Calculated properties

Task: estimate the optB86b-vdW result for orthorhombic K2PdHg2 (Cmce).
Answer: average volume per atom 30 A^3/atom

Task: estimate the DFT-r2SCAN result for the tetragonal Th2Ni2Bi (211) surface (P4/mbm) (spin-unpolarized).
Answer: surface energy 1.1 J/m^2

Task: estimate the DFT-r2SCAN result for monoclinic FePtGa2 (P2_1).
Answer: largest site-resolved magnetic moment 2.55 Bohr magnetons, μ_0M 0.46 T, spin polarization ratio at the Fermi energy (absolute value) 56 % and energy by which FM order is favored over the best competing order 4 meV per magnetic atom

Task: estimate the DFT-r2SCAN result for the (001) surface of YB3O6 (C2/c).
Answer: valence band maximum below the vacuum level 6.2 eV

Q: What does DFT-HSE06 give for orthorhombic ZnAl2P2S (Pmn2_1)?
A: The calculated E_g is 2.6 eV.

Q: What does DFT-PBEsol give for MgZn2N2 (P-3m1)?
A: The K_0 is 141 GPa.

Q: What does r2SCAN+rVV10 give for monoclinic K2Cd3Te4 (Pm)?
A: The K_0 is 21 GPa.

Task: estimate the HSE06+D3 result for trigonal Bi3Sc2IrO9 (P-3).
Answer: calculated E_g 2.5 eV

Q: What does a fit to the RPA's screening (on r2SCAN's bands) give for tetragonal ordered In0.75Ga0.25N (I-42m)?
A: The screening wave vector is 1.33 Å⁻¹.

Task: estimate the r2SCAN+rVV10 result for orthorhombic ordered In0.5Ga0.5As (Pna2_1).
Answer: average volume per atom 25 A^3/atom

Q: What does r2SCAN+rVV10 give for BC35N2 (Cm)?
A: The average volume per atom is 9 A^3/atom.

Q: What does DFT-r2SCAN give for hexagonal La3OsIr2In3 (P-62m)?
A: The formation enthalpy is -0.6 eV per atom.

Q: What does DFT-r2SCAN give for orthorhombic RuRh4Pd2Hg3Ga6 (Pmmm)?
A: The average volume per atom is 15 A^3/atom.

Q: What does RPBE give for the (210) face of orthorhombic cobalt monoboride (CoB) (Pnma)?
A: The N adsorption energy (RPBE) is -0.06 eV.

Task: estimate the DFT-r2SCAN result for triclinic Ag15Al7Cm[BO3(OH)](BO4)7 (P1).
Answer: ρ 6.30 g/cm^3, decomposition energy (negative if stable) 97 meV atom⁻¹ and cohesive energy of the solid 5.23 eV per atom

Q: What does an optimally tuned hybrid with spin-orbit coupling give for monoclinic KBiO2 (C2/c)?
A: The calculated E_g is 3.5 eV.

Task: estimate the DFT-HSE06 result for tetragonal RbCoO2 (I-42d).
Answer: calculated smallest direct band-gap energy E_g,dir 2.84 eV and ρ 4.50 g/cm^3
In the lab, RbCoO2 (orthorhombic, Pbca) shows a density of 4.46 g/cm³ (powder, directly measured, not X-ray density).

Task: estimate the DFT-r2SCAN result for orthorhombic NaTi4SiN3 (Cmcm).
Answer: K_0 101 GPa

Task: estimate the r2SCAN+rVV10 result for monoclinic RbY5Te14 (P2_1/m).
Answer: G 17 GPa and Young's modulus of elasticity 42 GPa

Task: estimate the r2SCAN+rVV10 result for trigonal Ca6Bi2S9 (P-3m1).
Answer: formation enthalpy -1.9 eV per atom

Task: estimate the DFT-r2SCAN result for cubic TiV7C8 (Fm-3m).
Answer: ρ 5.75 g/cm^3, decomposition energy (negative if stable) 63 meV atom⁻¹, cohesive energy of the solid 6.73 eV per atom and density of states at the Fermi energy 0.55 per eV per atom

Task: estimate the r2SCANh result for monoclinic Mg8Cd15Zn8PdO32 (C2/m).
Answer: average volume per atom 11 A^3/atom

Q: What does DFT-r2SCAN give for monoclinic Rb3Cr7O12 (C2/m)?
A: The formation enthalpy is -2.2 eV per atom.

Q: What does DFT-r2SCAN give for Cu at infinite dilution in sigma-phase W2Os?
A: The solution energy of Cu relative to its pure element is 0.78 eV, the Cu dissolution enthalpy under solute-saturated conditions is 0.78 eV, the Cu solute misfit volume ΔV is -3.1 Å³ and the excess of the dissolution enthalpy at saturation over its element-referenced value is 0.00 eV.